{"compound": "ordered AlSb0.5As0.5", "space_group": "P-4m2", "system": "N_As, ordered structure, atoms exchanged with the bulk elements", "method": "r²SCAN+rVV10 with HSE06 band edges", "remark": "not checked against measurements", "defect formation enthalpy with the Fermi energy at midgap [eV]": 0.57, "equilibrium charge state for a mid-gap Fermi level [e]": 0.00}
{"compound": "single Sr atom on freestanding pristine monolayer 1T-HfS2", "method": "RPBE on r²SCAN+rVV10 geometries", "remark": "not checked against measurements; may not be converged; assumes that the spin changes freely", "activation energy for penetration of the sheet from the site where it lands [eV]": 5.53}
{"compound": "wurtzite beryllia", "space_group": "P6_3mc", "system": "Au_i", "method": "r²SCAN with HSE06 band edges", "remark": "a lower state may be missing; spin-orbit coupling matters here, and is left out; less sure for a partly filled d or f shell; the carriers may be the host's own; an unsure finite-size correction; the host's gap may be too narrow", "(3+/2+) triple donor level above the valence band [eV]": 1.01, "(3+/2+) triple donor level below the conduction band [eV]": 8.55, "(2+/1+) double donor level above the valence band [eV]": 1.90, "(2+/1+) double donor level below the conduction band [eV]": 7.66}
{"compound": "bare w-ZnO(10-10)", "system": "ordered monolayer of the phosphonic acid C11H23O3P (R-PO(OH)2 → RPO3H* + H*, R = undec-10-enyl, H* on a surface anion), 2-molecule cell, 2.39 molecules/nm²", "method": "optB88-vdW on rev-vdW-DF2 geometries", "remark": "not checked against measurements; protons moved, so the layer isn't quite the equation's product", "reaction energy per molecule relative to the uncoated surface and gas-phase molecules (negative = favorable) [eV]": -4.39}
{"compound": "phosphorus interstitial in amorphous Ta50C25N25", "system": "inserted into the largest voids, then relaxed, average over sites", "method": "RPBE on r²SCAN geometries", "remark": "the same calculation in r2SCAN missed its lab check; a learned potential made the glass; other atoms move most in some hops; some hops don't start from their lowest state; the glass settled further at some sites; single hops understate the barrier to diffusion", "lowest single-hop migration barrier [eV]": 1.68, "saddle-point energy of the lowest-barrier hop relative to bulk P [eV]": 2.10}
{"compound": "In2O3 in the amorphous phase", "system": "nearest metal to an H on metal at interstitial H (charge -1)", "method": "HSE06 on r²SCAN geometries", "remark": "such values missed their lab check, which had only other elements; a learned potential made the glass; some sites aren't minima in HSE06; some sites include a lasting rearrangement of the glass; most sites probably have a lower form", "site-averaged magnitude of C_Q for ¹¹⁵In (28 sites with In in that position) [MHz]": 231, "min abs(C_Q) for ¹¹⁵In over 28 sites where that atom is In [MHz]": 80, "¹¹⁵In quadrupole coupling e²qQ/h (C_Q), largest magnitude among 28 sites occupied by In [MHz]": 505, "1σ width of the distribution of indium-115 quadrupolar coupling (C_Q) magnitudes over 28 In sites [MHz]": 90, "mean ¹¹⁵In abs(C_Q), 8 sites bonded to 4 O and 1 H [MHz]": 216, "mean ¹¹⁵In abs(C_Q), 16 sites bonded to 5 O and 1 H [MHz]": 244}
{"compound": "gas-phase dissociative ionization e⁻ + GaH(NMe2)2 → GaH(NMe2)⁺ + NMe2 + 2 e⁻", "method": "CCSD(T)//ωB97X-D3(BJ)", "remark": "not checked against measurements", "thermochemical threshold Eth(0 K) [eV]": 9.88}
{"compound": "monoclinic zirconium oxide", "space_group": "P2_1/c", "system": "C_O-Hf_Zr pair, charge +1, spin 1/2, on the O site with 3 Zr at a mean 2.09 Å, about C1 symmetry, nucleus: O with 3 Zr at 2.05 to 2.15 Å, 2.75 Å from the atom with the most spin", "method": "PBEsol on HSE06 geometries", "¹⁷O isotropic hyperfine coupling constant [MHz]": -5.34, "anisotropic ¹⁷O hyperfine coupling constant b (A∥ = a + 2b) [MHz]": -4.06, "Voronoi spin population of the atom [electrons]": 0.034}
{"compound": "non-crystalline In–Ga–Zn oxide with [In]:[Ga]:[Zn] = 3:1:1", "system": "O atom (bonded to 2 In and 2 Zn; 3.75 Å from the defect) at an O vacancy (charge +2; the missing O was bonded to 2 In, 1 Ga and 1 Zn; nearest metals Zn at 2.3 Å, In at 2.5 Å, In at 2.7 Å, Ga at 2.9 Å and In at 3.1 Å)", "method": "r2SCAN", "remark": "such values missed their lab check; a learned potential made the glass", "C_Q(¹⁷O) [MHz]": 2.93, "EFG asymmetry parameter η": 0.21}
{"compound": "amorphous gallium-zinc oxide (1:1 Ga:Zn)", "system": "O atom (bonded to 1 Ga and 3 Zn at 1.90 to 2.05 Å), defect-free quenched configuration #5", "method": "r2SCAN", "remark": "such values missed their lab check; a learned potential made the glass", "C_Q(¹⁷O) [MHz]": 1.24, "EFG asymmetry parameter η": 0.58}
{"compound": "the reaction Ni(Me-amd)2* → Ni(Me-amd)* + Me-amd* on Al/Ni-terminated NiAl(110) precovered with 11.0 H per nm²", "system": "1.64 nm² cell, Me-amd: N,N'-dimethylacetamidinate", "method": "optB88-vdW//rev-vdW-DF2", "remark": "the same calculation in rev-vdW-DF2 missed its lab check on clean surfaces' barriers; the barrier may be far too high, as the path may not begin at the reactant's lowest pose", "forward barrier Ea,fwd, referenced to the adsorbed reactant [eV]": 1.32, "transition-state energy relative to the gas-phase reactant [eV]": -2.26}
{"compound": "protonolysis channel of the gas-phase RhCl(PF3)2 + HN(CH3)2 reaction leading to Rh(N(CH3)2)(PF3)2 + HCl", "method": "PBE0-D3(BJ)//ωB97X-D3(BJ)", "remark": "the same calculation in ωB97M-V missed its lab check on transition metals' reaction enthalpies", "ΔrH(298 K) [kJ/mol]": 62.9}
{"compound": "OH-covered monoclinic HfO2(-111) (2.3 terminal OH nm⁻², 2.3 bridging OH nm⁻²)", "system": "band of the Hf-O stretch of OH bonded to Hf (one mode per cell) at the reacting site before the step O-H* + O-MoO2Cl* → (O)2MoO2* + HCl (earlier: MoO2Cl2 binds at O-H and loses Cl as HCl), slab model with a cell area of 1.3 nm²", "method": "rev-vdW-DF2", "remark": "not checked against measurements; other bonds also changed, which the equation doesn't show", "IR intensity per cell from the dynamic dipole normal to the surface [km/mol]": 1.5}
{"compound": "α-cristobalite SiO2(101) with a single-silanol density of 4.9 nm⁻²", "system": "band of the Hf-Cl stretch of Cl bonded to Hf (one mode per cell) at the reacting site after the step O-HfCl3* + H → O-HfCl2* + HCl (earlier: HfCl4 binds at O-H and loses Cl as HCl), slab model with a cell area of 1.6 nm²", "method": "rev-vdW-DF2", "remark": "such values missed their lab check in r2SCAN+rVV10; the product may have lower forms; less sure, as it couples to atoms that were held", "harmonic wavenumber [1/cm]": 318}
{"compound": "HfZrO4", "space_group": "Pc", "system": "W on Hf's site next to a vacancy of O, polar orthorhombic phase, Hf and Zr in alternate (001) planes, charge +1, spin 1/2, on the O site with 2 Hf and 2 Zr at a mean 2.19 Å, about C1 symmetry, nucleus: Hf with 7 O at 2.04 to 2.24 Å, 3.5 Å from the atom with the most spin", "method": "PBEsol on HSE06 geometries", "Voronoi spin population of the atom [electrons]": 0.004}
{"compound": "RuAl", "space_group": "Pm-3m", "system": "randomly placed Sb atoms on Al sites, 6.1 per 100 lattice sites, or 12% of the Al sites, atoms at rest, averaged over directions", "method": "LDA + Kubo-Greenwood on PBEsol geometries", "remark": "the extrapolation to zero broadening is over 20% unsure", "residual electrical resistivity [uOhm cm]": 3.1, "ratio of residual resistivity ρ0 to defect content [μΩ cm per % of sites]": 0.51}
{"compound": "complexation of [Mn(H2O)6]³⁺ by C6H5O7³⁻ in aqueous solution, forming neutral [Mn(C6H5O7)(H2O)3] and releasing 3 H2O", "system": "ligand, in any protonation state: citrate", "method": "ωB97M-V/C-PCM//B3LYP-D4 with no outer waters", "remark": "the same calculation in ωB97M-V/SMD missed its lab check", "decadic logarithm of the complexation constant at 25 °C": 64.4}
{"compound": "amorphous InGaZnO4 with 6.9 × 10¹⁴ OH groups/cm²", "system": "reaction O-H* + ZnMe2 → O-ZnMe* + CH4 (first ligand exchange), computational cell spanning 1.16 nm^2", "method": "r²SCAN+rVV10", "remark": "this method missed its lab check on barriers; one patch of a glass that a learned potential made", "forward barrier from the adsorbed state [eV]": 0.62, "transition-state energy relative to the separated reactants [eV]": -0.41, "E(TS) − E(adsorbed products) [eV]": 1.11, "overall activation energy (maximum energy increase from any state to any later state, including desorption) [eV]": 0.62}
{"compound": "amorphous gallium-zinc oxide (1:5 Ga:Zn)", "system": "Ga atom (bonded to 4 O; 3.80 Å from the defect) at an O vacancy (charge 0; the missing O was bonded to 1 Ga and 3 Zn; nearest metals Ga at 1.6 Å, Zn at 1.7 Å, Zn at 2.6 Å, Zn at 2.8 Å and Ga at 3.2 Å)", "method": "HSE06 on r²SCAN geometries", "remark": "such values missed their lab check; a learned potential made the glass", "nuclear quadrupole coupling constant C_Q of ⁷¹Ga [MHz]": -9.0}
{"compound": "Ru diffusion in bulk Cu", "method": "RPBE+D4", "remark": "the same calculation in r2SCAN missed its lab check", "Qd, including any defect formation [eV]": 2.90}
{"compound": "gaseous PdCl2(tmeda)", "system": "name: dichloro(tetramethylethylenediamine)palladium", "method": "G0W0@ωB97X-D3(BJ)//ωB97X-D3(BJ)", "remark": "not checked against measurements", "binding energy of the occupied level numbered 1 from the HOMO, degenerate sets counted once [eV]": 8.6, "binding energy of the occupied level numbered 2 from the HOMO, degenerate sets counted once [eV]": 8.8, "binding energy of the occupied level numbered 3 from the HOMO, degenerate sets counted once [eV]": 8.9, "binding energy of the occupied level numbered 4 from the HOMO, degenerate sets counted once [eV]": 8.9, "binding energy of the occupied level numbered 5 from the HOMO, degenerate sets counted once [eV]": 10.3, "binding energy of the occupied level numbered 6 from the HOMO, degenerate sets counted once [eV]": 10.5}
{"compound": "a-Al2O3 with OH coverage of 7.2 nm⁻²", "system": "surface O atom (bonded to H and Al, and to Zr of the adsorbate; 0.5 Å below the adsorbate-free surface's top heavy atom) beside reacted Zr(NEtMe)4 (turned into C12H33N4Zr (with H from the slab, on O)), surface coverage 0.45 nm⁻²", "method": "r²SCAN ΔSCF on r²SCAN+rVV10 geometries", "remark": "its lab check passed, but had no case like this; one small patch, and a learned potential made the glass; the surface is metastable, as it has a lower form; other products may be lower", "O 1s core-level binding energy (CLBE, from the surface's pre-adsorption vacuum level, aligned to one measured peak) [eV]": 536.92, "O 1s binding energy shift relative to the substrate peak [eV]": 0.89, "initial-state component of the O 1s binding energy shift with respect to the substrate line [eV]": 0.64, "final-state term of ΔEB(O 1s) relative to the substrate peak [eV]": 0.25}
{"compound": "reaction RhCl(CO)2* → RhCl(CO)* + CO* on Si-terminated MnP-type RhSi(011) (axes b < a < c) precovered with 7.6 Cl per nm²", "system": "periodic surface cell of 1.58 square nanometres", "method": "r²SCAN+rVV10//rev-vdW-DF2", "remark": "the same calculation in rev-vdW-DF2 missed its lab check on clean surfaces' barriers; the layer rearranges into a higher form than its reference, and a lower one may exist", "transition-state destabilization relative to the clean surface, both energies referenced to the gas (positive = less stable) [eV]": 1.60}
{"compound": "TiO2(001) (anatase, initially bare) after HCl adsorption to a surface coverage of 1.6 per square nanometer", "system": "removal of one surface atom as H2O(g), in-plane supercell area: 1.28 nm2", "method": "r²SCAN+rVV10", "remark": "not checked against measurements; a rebuilt layer, which a real surface needn't reach; an upper bound; the starting surface has a lower form", "E_rem, lowest value among the sites found, any ligands sourced from the surface [eV]": 2.10}
{"compound": "diffusion of the interstitial O along the coincidence interface of Al3Sc(111) with Ti(0001)", "system": "heterointerface cell of 1:4 surface cells at 0°, Ti lattice strained to fit by -1.6% and -1.6%", "method": "RPBE", "remark": "the same calculation in r2SCAN missed its lab check; an idealized interface; the defect probably lies lower away from the interface", "[10-1] migration barrier [eV]": 1.02, "[-12-1] migration barrier [eV]": 1.02, "migration barrier along the easiest direction, referenced to bulk [eV]": 0.50, "migration barrier in the easiest direction minus the bulk's, plus the segregation energy [eV]": -0.92}
{"compound": "gas-phase abstraction Ir(MeCp)(chd) + F → Ir(cyclo[C(CH2)CHCHCHCH])(chd) + HF", "system": "chd: 1,3-cyclohexadiene", "method": "ωB97X-D3(BJ)", "ΔS_rxn at 298 K and 1 bar [J/(mol K)]": 16.4, "ΔZPE_rxn [kJ/mol]": -11.7}
{"compound": "beta-Ga2O3", "space_group": "C2/m", "system": "Ge on Ga's site next to Mg on Ga's site, in its lowest form at each charge", "method": "HSE06", "remark": "the supercell may bias an open shell's anisotropy; not checked against measurements", "change in formation energy per unit tensile biaxial strain in the (001) plane for charge state +1 with the Fermi level at the valence band maximum [meV/%]": -123, "strain derivative of the defect formation energy under uniaxial tension along [100], charge state +1, Fermi level at the VBM [meV/%]": -63}
{"compound": "non-crystalline In–Ga–Zn oxide with [In]:[Ga]:[Zn] = 1:3:2", "system": "Zn atom (bonded to 5 O; 2.43 Å from the defect) at interstitial H (charge -1; as a hydroxyl; nearest metals Ga at 2.4 Å, Zn at 2.4 Å, In at 2.7 Å, Ga at 3.0 Å and Ga at 3.0 Å)", "method": "r2SCAN", "remark": "such values missed their lab check; a learned potential made the glass; metals trap two of the electrons, and in HSE06 such forms are almost never as stable as charge +1", "nuclear quadrupole coupling constant C_Q of ⁶⁷Zn [MHz]": 15.7, "EFG asymmetry parameter η": 0.06}
{"compound": "isolated neutral La–Pb atom pair", "system": "lowest electronic state found, relative to the separated-atom limit", "method": "scalar-relativistic LDA", "remark": "not checked against measurements; lacks spin-orbit coupling, which matters here", "interaction energy ΔE_int at 1.2 Å [eV]": 161.3, "interaction energy ΔE_int at 1.3 Å [eV]": 109.2, "interaction energy ΔE_int at 1.4 Å [eV]": 74.82, "interaction energy ΔE_int at 1.5 Å [eV]": 51.42, "interaction energy ΔE_int at 1.6 Å [eV]": 35.09, "interaction energy ΔE_int at 1.8 Å [eV]": 15.15}
{"compound": "product complex of the gas-phase reaction Hf(MeCp)2(CH3)2 + SiH(NH2)3 → HfH(MeCp)2(CH3) + Si(CH3)(NH2)3", "system": "singlet; second reactant: a molecular model of a hydride on nitride; surface modeled: silicon nitride", "method": "PBE0-D3(BJ)//ωB97X-D3(BJ)", "remark": "not checked against measurements", "enthalpy at 298 K with respect to the infinitely separated reactants [kJ/mol]": -59.0}
{"compound": "Ge_Ti substitutional defect in amorphous Ti47N33O20", "system": "averaged over sites", "method": "RPBE on r²SCAN geometries", "remark": "not checked against measurements; a learned potential made the glass", "substitutional defect formation energy (bulk Ge and bulk Ti reservoirs) [eV]": 4.33}
{"compound": "ligand redistribution WH(O)2Cl(g) + SiH4(g) → WH2(O)2(g) + SiH3Cl(g)", "method": "transition-state theory with Eckart tunneling on PBE0-D3(BJ)//ωB97X-D3(BJ)", "remark": "not checked against measurements", "log₁₀ of the rate coefficient in cm³ molecule⁻¹ s⁻¹ at 100 °C in the high-pressure limit": -26.3, "log₁₀ of the rate coefficient in cm³ molecule⁻¹ s⁻¹ at 200 °C in the high-pressure limit": -23.6, "log₁₀ of the rate coefficient in cm³ molecule⁻¹ s⁻¹ at 300 °C in the high-pressure limit": -21.8, "log₁₀ of the rate coefficient in cm³ molecule⁻¹ s⁻¹ at 400 °C in the high-pressure limit": -20.5}